Compound & Space group & Method & Remark & E_form [eV per atom] & experimental value \\
\hline
Lu2Si2O7 & C2/m & rev-vdW-DF2 & - & -3.40 & - \\
CuGeSiP3 & Cm & GGA-PBEsol & - & -0.17 & - \\
tetragonal Y4Lu & No. 87 & PET-OMAD-S (machine-learned potential) & - & 0.08 & - \\
orthorhombic AlIn2BN4 & No. 38 & LDA & - & -0.58 & - \\
Fr2LaInI6 & Fm-3m & HSE & - & -1.52 & - \\
Ti2WGe2Si4 & C222 & BLYP & doubtful: it includes the strain energy of another functional's geometry & -0.04 & - \\
BaN6 & Fddd & r²SCAN & - & -0.23 & BaN6 (P21/m): formation enthalpy -22.3 kJ/mol (298.15 K) \\
AgAcPH & P4/nmm & HSE & - & -0.84 & - \\
tetragonal HgCa2NAs & No. 123 & HSE & - & -0.62 & - \\
orthorhombic Al4RhW3 & No. 65 & PET-OMat-S (machine-learned potential) & - & -0.15 & - \\
tetragonal W4VTa3 & No. 123 & LAK & - & -0.05 & - \\
tetragonal ZnNiIrNb & No. 119 & GGA-PBEsol & - & -0.38 & - \\
hexagonal VSi2 & - & HSE & - & -0.54 & formation enthalpy -125.6 kJ/mol (hexagonal) \\
trigonal LaLi2KP2 & No. 164 & PET-OMat-S+D3(BJ) (machine-learned potential) & - & -0.94 & - \\
rhombohedral CuAgBa2 & No. 160 & r²SCAN & - & -0.13 & - \\
monoclinic HgCdZn2S3Se & No. 6 & r²SCAN & - & -0.72 & - \\